{"formula": "a-InGaZnO₄ cooled at a rate of 3 × 10¹² K/s", "case": "Ga atom (bonded to 4 O; 2.94 Å from the defect) at an O vacancy holding one H (charge +1; as H on metal; the missing O was bonded to 1 Ga and 2 Zn; nearest metals Ga at 1.5 Å, Zn at 2.0 Å, Zn at 2.6 Å, Ga at 2.9 Å and Ga at 2.9 Å)", "xc": "r2SCAN", "remark": "not checked against measurements; a learned potential made the glass; includes a lasting rearrangement of the glass; without the cell's charged background, about 0.2 eV higher per unit of positive charge; with the core hole its sign may differ", "initial-state Ga 1s binding-energy shift (relative to its element's mean in the defect-free film) [eV]": 0.16, "initial-state Ga 1s binding-energy shift (relative to the same atom without the defect) [eV]": -0.03}
{"formula": "amorphous Ga2O3", "case": "Ga atom (bonded to 5 O; to 4 O without the defect; 3.97 Å from the defect) at an O vacancy (charge 0; the missing O was bonded to 3 Ga; nearest metals Ga at 1.4 Å, Ga at 1.5 Å, Ga at 2.3 Å, Ga at 3.2 Å and Ga at 3.6 Å)", "xc": "r2SCAN", "remark": "not checked against measurements; a learned potential made the glass; with the core hole its sign may differ", "initial-state Ga 1s binding-energy shift (relative to its element's mean in the defect-free film) [eV]": -0.67, "initial-state Ga 1s binding-energy shift (relative to the same atom without the defect) [eV]": -0.29}